Task: estimate the HSE06 ΔSCF on r2SCAN geometries result for an In atom (neighbours O at 2.03, 2.06, 2.09 and 2.10 Å; nearest metal Zn at 2.94 Å; 3.07 Å from the defect) at interstitial H (charge +1; as a hydroxyl; nearest metals In at 2.6 Å, In at 2.7 Å, In at 3.0 Å, In at 3.1 Å and In at 3.1 Å) in amorphous ternary oxide containing indium and zinc in a mole ratio of 2 to 1 (remark: not checked against measurements; a learned potential made the glass; includes a lasting rearrangement of the glass; without the cell's charged background, about 0.2 eV higher per unit of positive charge).
Answer: core-level In 3d binding-energy shift (relative to its element's mean in the defect-free film) 0.00 eV

Q: What does r2SCAN+rVV10 give for a surface Hf atom (bonded to 5 O and N, and to O of the adsorbate; 1.2 Å below the adsorbate-free surface's top heavy atom) beside intact adsorbed HCOOH on HfO2(001) (monoclinic, aminated, 3.8 bridging NH2 + 3.8 bridging OH per nm²) (coverage 0.95 per nm²) (remark: the surface is metastable, as it has a lower form; at best metastable, as a reacted form is lower)?
A: The shortest bond length Hf-O is 1.98 Å, the longest bond length Hf-O is 2.24 Å, the bond length Hf-N is 2.22 Å and the bond length Hf-O (to the adsorbate) is 2.38 Å.

Q: What does r2SCAN give for vacancy-mediated migration of tantalum in hexagonal AlTi2N [P63/mmc, hexagonal] (on Al's site, paired with a vacancy of Al) (remark: not checked against measurements)?
A: The solute-vacancy binding energy (positive if they attract) is 0.03 eV.

Task: estimate the PBEsol on r2SCAN+rVV10 geometries result for a shorted capacitor of polar (Pca21) Hf0.5Zr0.5O2 (001) between Si-ended CoSi2(001) electrodes (8 cation planes thick, ordered alloy, fluorite-type CoSi2 strained to fit the film, abrupt single-domain model, polarization counted from cubic fluorite, with 1/2 O added for each outermost cation at its top interface, at the top electrode) (remark: the same calculation in r2SCAN+rVV10 missed its lab check; the electrode is strained by up to 5.1%; includes any change in the interface's bonding).
Answer: change in the electron barrier on polarization switching (pointing away from the electrode minus toward it) 1.32 eV

Q: What does LDA give for Ce-doped polar orthorhombic Hf0.5Zr0.5O2 (Pca2₁) with Ce on 12.5% of cation sites ((001) film at -2% biaxial strain, one quasi-random Hf14Zr14Ce4O64 cell, uniform polarization reversal through the tetragonal structure) (remark: the same calculation in r2SCAN+rVV10 missed its lab check; real films switch at far lower fields)?
A: The intrinsic coercive field from the path's steepest slope (forward) is 13.3 MV/cm and the intrinsic coercive field from the path's steepest slope (backward) is 12.9 MV/cm.

Q: What does rev-vdW-DF2 give for CH3C(O)2CHCO adsorbed on Rh(100)?
A: The net Bader charge on the adsorbate is -1.34 e, the work function change on adsorption (one adsorbate per 1.16 nm²) is -0.30 eV and the highest harmonic wavenumber of the adsorbate is 3041 cm-1.

Q: What does LAK on r2SCAN+rVV10 geometries give for HfS2 (P-3m1) with 5.56% of the S sites occupied by As (1.7×10²¹ cm⁻³) (bulk layered crystal, periodic array of neutral dopants, at the undoped r2SCAN+rVV10 lattice, no spin-orbit coupling) (remark: not checked against measurements; its carriers are neither clearly free nor bound; the valence band edge is ill-defined)?
A: The calculated mean energy of the minority-spin As p level in the gap (above the valence band edge) is 0.26 eV, the calculated bottom of the minority-spin As p level in the gap (above the valence band edge) is -0.29 eV, the calculated top of the minority-spin As p level in the gap (above the valence band edge) is 1.08 eV, the filling of the minority-spin As p level in the gap is 62 % and the share on As of the minority-spin As p level in the gap is 32 %.

Q: What does r2SCAN+rVV10 give for the reaction Si-H* + Si(NMe2)4 → Si-Si(NMe2)3* + HNMe2 (ligand exchange on a hydrogen-ended surface) on H-terminated Si(100)-(2×1) with one H per dimer atom (1.18 nm² cell) (remark: not checked against measurements; a higher saddle may lie on the way; the saddle covers only part of the step)?
A: The activation barrier (from the adsorbed state) is 1.86 eV, the transition-state energy (relative to the separated reactants) is 1.25 eV, the reverse barrier (from the adsorbed products) is 1.56 eV and the overall barrier (largest rise from any state to a later one, desorption included) is 1.86 eV.

Task: estimate the rev-vdW-DF2 result for the reaction CH3CH2I* → C2H5* + I* on Ru(0001) precovered with 1.9 (MeCp) per nm² (1.59 nm² cell) (remark: this method missed its lab check on clean surfaces' barriers; any barrier to entering the layer is left out; further bonds break past the saddle).
Answer: energy of the transition state relative to the gas-phase reactant -1.10 eV

Q: What does r2SCAN+rVV10 give for the reaction (O)2Si(OEt)2* + H2O → (O)2Si(OH)(OEt)* + EtOH (co-reactant's ligand exchange; following O-H* + Si(OEt)4 → O-Si(OEt)3* + EtOH and then O-H* + O-Si(OEt)3* → (O)2Si(OEt)2* + EtOH; the grafted Si is bonded to two O of the surface) on amorphous SiO2 with 4.1 OH per nm² (1.45 nm² cell) (remark: this method missed its lab check on barriers; one patch of a glass that a learned potential made)?
A: The activation barrier (from the adsorbed state) is 1.14 eV, the transition-state energy (relative to the separated reactants) is 0.63 eV and the reverse barrier (from the adsorbed products) is 1.08 eV.

Q: What does LC-ωPBE-D3(BJ)/SMD//B3LYP-D4 give for the Si(SiH3)(OH)2-H cluster (silicon model) with its Si-H bond oxidized by H2O2 and F⁻ in aqueous solution (3 further explicit waters, etchant at 1 mol/L, its parts already together, multistep oxidation) (remark: this method missed its lab check)?
A: The Gibbs energy barrier at 25 °C (largest rise from the reactants or any minimum reached first) is 124.2 kJ/mol and the log10 of the Eyring rate per bond in s⁻¹ (25 °C, 1 mol/L of preassociated etchant) is -9.0.

Q: What does RPBE on r2SCAN geometries give for a substitutional copper impurity at the palladium site (Cu_Pd) in hexagonal Pd2Si [P-62m, hexagonal] (the lowest of the inequivalent sites) (remark: not checked against measurements)?
A: The solution energy (against bulk Cu and bulk Pd) is 0.83 eV.

Task: estimate the rev-vdW-DF2 result for the splitting of surface-bound N2H4 into 2 surface-bound NH2 fragments on the (110) face of molybdenum already carrying 1.7 C6H6 per square nanometer (1.75 nm² cell).
Answer: N-N distance in the transition state (breaking bond) 1.75 Å, magnitude of the transition state's imaginary frequency (rigid slab) 578 cm-1, net Bader charge on the adsorbate in the transition state -0.23 e and zero-point correction to the forward barrier -0.09 eV

Task: estimate the binary-encounter-Bethe (BEB) theory on G0W0 levels//ωB97X-D3(BJ) result for gaseous TiEtCl3 (name: trichloro(ethyl)titanium) (remark: not checked against measurements).
Answer: total electron-impact ionization cross section at 12 eV 0.180 Å², total electron-impact ionization cross section at 15 eV 2.52 Å², total electron-impact ionization cross section at 20 eV 7.30 Å², total electron-impact ionization cross section at 30 eV 13.7 Å², total electron-impact ionization cross section at 50 eV 18.6 Å² and total electron-impact ionization cross section at 70 eV 19.6 Å²

Task: estimate the harmonic transition-state theory on optB88-vdW//rev-vdW-DF2 result for SiH3Cl* ⟶ SiH3* + Cl* on a 15.8 nm⁻² Si-precovered, Si-terminated PtSi(011) surface (b < a < c) (1.58 nm² cell) (remark: the same calculation in rev-vdW-DF2 missed its lab check on clean surfaces' barriers; the surface itself rearranges; the layer rearranges into a lower form than its reference; the search may have missed a lower arrangement of the layer).
Answer: log10 of the backward rate constant in s⁻¹ (300 °C, per site at unit coverages) -5.9

Task: estimate the r2SCAN molecular dynamics result for one impact of a neutral 25 eV Kr atom on unsupported monolayer graphene (incident along the normal, on a line that passes 1.10 Å from C at the top and 1.11 Å from C at the top, slab at 0 K) (remark: not checked against measurements; one trajectory, not a mean).
Answer: number of the slab's bonds left broken 0.00